Calculations on SiMe2Cl2 adsorbed on bare RuAl(110) (coverage 1.00 per nm², intact) with vdW-DF2 (remark: the same calculation in r2SCAN+rVV10 missed its lab check; at best metastable, as a reacted form is lower in r2SCAN+rVV10) yield an adsorption energy (negative if bound) of -0.51 eV.

Calculations on NH$_3$ on GaN(0001) with 75% of top Ga sites capped by OH and 25% by H$_2$O (coverage 0.95 × 10¹⁴ cm⁻², molecular state) with HSE06-D3//r2SCAN+rVV10 (remark: not checked against measurements; the slab has an unscreened polarization field; the surface is metastable, as it has a lower form; at best metastable, as a reacted form is lower in r2SCAN+rVV10) yield an adsorption energy (negative if bound) of -0.59 eV.

With RPBE-D3//r2SCAN+rVV10, we obtain for acetic acid adsorbed on bare Si(100), with buckled dimers (p(2×2)) (coverage 0.85 × 10¹⁴ cm⁻², molecular state) (remark: the same calculation in r2SCAN+rVV10 missed its lab check) an adsorption energy (negative if bound) of -1.03 eV.

Calculations on HBr adsorbed on the clean m-HfO$_2$($\bar{1}$11) surface (coverage 0.76 × 10¹⁴ cm⁻², molecular state) with rev-vdW-DF2//r2SCAN+rVV10 (remark: not checked against measurements; at best metastable, as a reacted form is lower in r2SCAN+rVV10) yield an adsorption energy (negative if bound) of -0.41 eV.

Calculations on Mo(111) with adsorbed SiCl$_2$ with r2SCAN+rVV10//rev-vdW-DF2 (remark: the same calculation in rev-vdW-DF2 missed its lab check; some starts fell apart, so it may be short-lived) yield an adsorption energy (negative if bound) of -3.86 eV and a formation energy (against HCl(g), SiH4(g) and H2(g)) of -3.77 eV.

With RPA@PBEsol//r2SCAN+rVV10, we obtain for atomic H adsorbed on Ru(0001), with a quarter layer of O in hcp hollows (2×2) (coverage of 0.99 nm⁻²) (remark: not checked against measurements) an adsorption energy (negative if bound) of -2.62 eV.

Calculations on tBuNH2 adsorbed on bare anatase TiO2(101) (coverage 0.86 × 10¹⁴ cm⁻², molecular state) with ωB97M-V//r2SCAN+rVV10 yield an adsorption energy (negative if bound) of -1.59 eV.

With RPBE-D3//r2SCAN+rVV10, we obtain for atomic F adsorbed on 4H-SiC(0001), with one H on each top Si atom (coverage of 1.02 nm⁻²) (remark: not checked against measurements; at best metastable, as a reacted form is lower in r2SCAN+rVV10; a bond of the surface opens) an adsorption energy (negative if bound) of -1.91 eV and an adsorption energy (against half a free F2 molecule) of -0.93 eV.

Calculations on SiCl4 adsorbed on fluorinated bixbyite Y2O3(111), with 3.1 bridging F per nm² (coverage 0.52 per nm², intact) with RPA+rSE@PBEsol//r2SCAN+rVV10 (remark: not checked against measurements; at best metastable, as a reacted form is lower in r2SCAN+rVV10) yield an adsorption energy (negative if bound) of -1.63 eV.

With r2SCAN+rVV10, we obtain for SiCl4 adsorbed on a free monolayer of MoSe2 (coverage 0.66 per nm², intact) (remark: not checked against measurements) an adsorption energy (negative if bound) of -0.38 eV.

With rev-vdW-DF2, we obtain for Al(N(CH$_3$)$_2$)(CH$_3$)$_2$ adsorbed at the (110) face of Al$_3$Ta with Al termination (remark: this method missed its lab check; some starts fell apart, so it may be short-lived) an adsorption energy (negative if bound) of -1.96 eV and a formation energy (against Al(s), CH4(g), NH3(g) and H2(g)) of 0.88 eV.

With rev-vdW-DF2, we obtain for the CH$_2$CH$_2$CH$_2$CH$_2$CH$_2$ ring adsorbed on the Si-terminated (011) face of RhSi in the MnP structure (cell setting b < a < c) (remark: this method missed its lab check) an adsorption energy (negative if bound) of -0.50 eV and a formation energy (against CH4(g) and H2(g)) of 2.96 eV.

Calculations on PH$_3$ on clean W(110) (coverage 0.88 × 10¹⁴ cm⁻², molecular state) with vdW-DF2 (remark: the same calculation in r2SCAN+rVV10 missed its lab check; at best metastable, as a reacted form is lower in r2SCAN+rVV10) yield an adsorption energy (negative if bound) of -0.94 eV.

Calculations on SiMe2(NMe2)2 adsorbed on bare β-Ga2O3(010) (coverage 0.73 × 10¹⁴ cm⁻², molecular state) with rev-vdW-DF2//r2SCAN+rVV10 (remark: not checked against measurements; the surface is metastable, as it has a lower form; at best metastable, as a reacted form is lower in r2SCAN+rVV10) yield an adsorption energy (negative if bound) of -2.29 eV.

With rev-vdW-DF2//r2SCAN+rVV10, we obtain for adsorbed atomic S on substrate-free monolayer MoS$_2$ (coverage of 0.72 nm⁻²) (remark: not checked against measurements) an adsorption energy (negative if bound) of -2.11 eV.

With ωB97M-V//r2SCAN+rVV10, we obtain for Ta(NMe2)5 adsorbed on fluorinated α-Al2O3(0001), with 15.3 bridging F per nm² (coverage 0.73 × 10¹⁴ cm⁻², molecular state) (remark: not checked against measurements) an adsorption energy (negative if bound) of -0.71 eV.

Calculations on SiH4 adsorbed on Si-terminated ZrSi2(021) (axes c < a < b) with rev-vdW-DF2 (remark: this method missed its lab check) yield an adsorption energy (negative if bound) of -0.35 eV.

Calculations on phenol adsorbed on amorphous SiO2 with 4.1 OH per nm² (coverage 0.69 per nm², intact) with rev-vdW-DF2//r2SCAN+rVV10 (remark: the same calculation in r2SCAN+rVV10 missed its lab check; one small patch, and a learned potential made the glass; the surface is metastable, as it has a lower form) yield an adsorption energy (negative if bound) of -1.05 eV.

Calculations on AlCl₃ adsorbed on the clean Cu(110) surface (molecular adsorbate, areal density 0.93 nm⁻²) with vdW-DF2 (remark: the same calculation in r2SCAN+rVV10 missed its lab check; counts from the monomer, though the vapour can be largely dimers) yield an adsorption energy (negative if bound) of -1.09 eV.

With RPA@PBEsol//r2SCAN+rVV10, we obtain for MeNH2 adsorbed on bare cubic TaN(100), distorted (coverage 0.65 per nm², intact) (remark: not checked against measurements; the thin slab distorts; the surface is metastable, as it has a lower form) an adsorption energy (negative if bound) of -1.41 eV.

With r2SCAN+rVV10//rev-vdW-DF2, we obtain for adsorbed SiH$_4$ on Si-terminated C54-TiSi$_2$(111) (remark: the same calculation in rev-vdW-DF2 missed its lab check; a pose with a barely broken bond is lower; some starts fell apart, so it may be short-lived) an adsorption energy (negative if bound) of -0.19 eV.

Calculations on NH$_3$ on Rh(111) with 9.9 preadsorbed O atoms per nm² (in-plane cell area 1.01 nm²) with optB88-vdW//rev-vdW-DF2 (remark: the same calculation in rev-vdW-DF2 missed its lab check on clean surfaces; the layer rearranges into a higher form than its reference, and a lower one may exist; the search may have missed a lower arrangement of the layer) yield an adsorption energy (negative if bound) of -1.21 eV and a change in adsorption energy from the clean surface (positive if weaker) of -0.08 eV.

Calculations on NH$_3$ on non-crystalline Si$_3$N$_4$ with surface densities of 4.3 NH$_2$ and 4.3 NH per nm² (coverage 0.86 × 10¹⁴ cm⁻², molecular state) with r2SCAN+rVV10 (remark: not checked against measurements; one small patch, and a learned potential made the glass; the surface is metastable, as it has a lower form) yield an adsorption energy (negative if bound) of -0.61 eV.

Calculations on SiHMe3 adsorbed on bare Ti(0001) (coverage 0.84 × 10¹⁴ cm⁻², molecular state) with rev-vdW-DF2 (remark: the same calculation in r2SCAN+rVV10 missed its lab check; the program warned about an electronic state; at best metastable, as a reacted form is lower in r2SCAN+rVV10) yield an adsorption energy (negative if bound) of -0.96 eV.